| Compound | Symmetry | Case | Functional | Remark | Result |
|---|---|---|---|---|---|
| CaZrNi2Sb2 (calcium zirconium nickel antimonide) | R3m | - | DFT (r2SCAN) | - | formation energy -0.81 eV/atom |
| Cd5 S3 Se3 Zn1 | R3 | neutral Cd-site vacancy (site 1 of 3), 24-atom supercell, referenced to the pure elements | DFT (PBEsol) | doubtful | formation energy 3.24 eV |
| Ni5Ge (nickel germanide) | C2/m | (100) face, film thickness 14.7 Å | DFT (PBEsol) | - | surface energy σ 2.54 J/m² |
| MgMn2F6 (magnesium manganese fluoride) | R-3 | (0001) face, film thickness 10.1 Å | DFT (PBEsol) | - | maximum local spin moment 4.365 μ_B |
| Ca4GeTe4Se | I4 | - | optB88-vdW | doubtful: it includes the strain energy of another functional's geometry | formation energy -1.53 eV/atom |
| V3Ga2N (vanadium gallium nitride) | P4132 | O substitutional on N, 1 of 4 replaced | DFT (r2SCAN) | - | energy of substitution -1.06 eV |
| La1 N1 Rh1 Si1(100) slab | P4/nmm | film thickness 4.0 Å | hybrid DFT (HSE06) | doubtful: it includes the strain energy of another functional's geometry | surface energy σ 1.43 J/m² |
| NbB2 | P-3m1 | Si substituting for Nb, 1 in 18 | r2SCAN+D3(BJ) | - | energy of substitution 5.23 eV |
| Ta-Au compound TaAu5 | C2/m | (110) face, film thickness 11.1 Å | EAM (force field) | - | surface energy σ 1.19 J/m² |
| NiCu4 | - | (110) film, about 8 Å thick ({210} on the underlying cubic axes), with Co for the outermost Cu | vdW-DF-cx | - | work function Φ 4.08 eV |
| Y-Rh-Sn compound Y3Rh2Sn | P4/mmm | (101) face, film thickness 9.7 Å | DFT (r2SCAN) | - | work function Φ 3.24 eV |
| ZnGePAs | Cc | - | DFT (PBEsol) | doubtful | conduction-band effective mass 0.06 m0 |
| Ti3Cu2O (titanium copper oxide) | P4132 | Mn substitutional on Cu, 1 of 8 replaced | hybrid DFT (HSE06) | doubtful: the cells may be in different spin or electronic states, so their differences needn't come from the stated change | N(E) within ~0.4 eV of EF 0.466 states/eV per atom |
| Ba-Ni-Ga compound BaNiGa2 | R-3m | (10-10) face, film thickness 6.0 Å | hybrid DFT (HSE06) | doubtful: it includes the strain energy of another functional's geometry | surface energy σ 0.95 J/m² |
| Ti-W-Al compound Ti3W3Al2 | R32 | (10-10) face, film thickness 10.2 Å | optB88-vdW | - | calculated energy band gap 0.00 eV |
| sulphotsumoite (Bi3Te2S) | - | Nb substitutional on Bi (next to 3 S), 1 of 18 replaced | DFT (PBEsol) | doubtful: the moment doesn't fit the electron count, so bands are partly filled on this k-mesh | cell spin magnetic moment 1.869 μ_B; maximum local spin moment 1.159 μ_B |